DFT results

DFT-r2SCAN gives Y4Ag3Ga (space group R-3m) a 4d-projected electron count per Y site in the occupied bands of 2.1, a band center ε_4d − EF of occupied Y states of -2.01 eV, a 4d-projected electron count per Ag site in the occupied bands of 9.7, a band center ε_4d − EF of occupied Ag states of -5.25 eV, a 4s-projected electron count per Ga site in the occupied bands of 1.2 and a band center ε_4s − EF of occupied Ga states of -6.34 eV.
DFT-r2SCAN predicts that TiNi9Al2 (space group P4/mmm) has a shear modulus of elasticity of 104 GPa, an elastic modulus of 267 GPa, a transverse contraction ratio of 0.29, a volumetric mass density of 7.86 g/cm3, a bulk modulus of 207 GPa and a universal anisotropy index A^U of 0.93.
r2SCAN+rVV10 gives Cs2AgAuBr2Cl4 (space group I4/mmm) a me* (DOS) of 2.5 m_e, a conduction band effective density of states Nc at 300 K of 9.8e+19 cm⁻³, a spacing of the two lowest CBs of 3.18 eV, a hole effective mass mh* of 0.48 m_e, a density of states effective mass of holes of 1.3 m_e and a valence band effective density of states Nv at 300 K of 3.8e+19 cm⁻³.
DFT-r2SCAN predicts that Ti2WSi2 (space group P4/mbm) has a NN Si–Si separation of 2.37 Å, a shortest Ti–Si distance of 2.52 Å and a shortest W–Si distance of 2.56 Å.
r2SCAN+U gives MgNi2O4 (space group Cmcm) a magnetic polarization J of 0.37 T and a spin polarization P at the Fermi energy of 100 %.
r2SCAN+rVV10 predicts that C18H13Br (space group P-1) has a mean Bader basin volume V_Bader of C of 11.1 Å³, a mean Bader basin volume V_Bader of H of 6.6 Å³ and a mean Bader basin volume V_Bader of Br of 35.6 Å³.
DFT-r2SCAN gives Na2Cr3Te2Se4 (space group C2/m) a mean Bader basin volume V_Bader of Na of 10.0 Å³, a mean Bader basin volume V_Bader of Cr of 11.1 Å³, a mean Bader basin volume V_Bader of Te of 40.4 Å³ and a mean Bader basin volume V_Bader of Se of 31.5 Å³.
r2SCAN+rVV10 predicts that C11H9N3 (space group P-1) has a me* (DOS) of 7.5 m_e, a conduction band effective density of states Nc at 300 K of 5.1e+20 cm⁻³, a spacing of the two lowest CBs of 0.08 eV, a hole effective mass mh* of 19 m_e, a density of states effective mass of holes of 11 m_e and a valence band effective density of states Nv at 300 K of 9.7e+20 cm⁻³.
r2SCAN+rVV10 predicts that ordered In3.75Ga0.25Bi (space group P4/mmm) has a (ρλ)_max (worst transport axis) of 13.6 ×10⁻¹⁶ Ω m².
r2SCAN+U predicts that Ti2O3 (space group C2/m) has an average partial charge on titanium by Bader partitioning of 2.03 e and an average partial charge on oxygen by Bader partitioning of -1.35 e.
DFT-r2SCAN gives MgHfO3 (space group Pnma) a 5d-projected electron count per Hf site in the occupied bands of 1.7, a DOS-weighted average of E − E_VBM over occupied Hf 5d states of -3.27 eV, a 2p-projected electron count per O site in the occupied bands of 5.1 and a DOS-weighted average of E − E_VBM over occupied O 2p states of -2.13 eV.
DFT-r2SCAN predicts that KY(TeO3)2 (space group Pnma) has an average partial charge on potassium by Bader partitioning of 0.88 e, an average partial charge on yttrium by Bader partitioning of 2.31 e, an average partial charge on tellurium by Bader partitioning of 2.29 e and an average partial charge on oxygen by Bader partitioning of -1.29 e.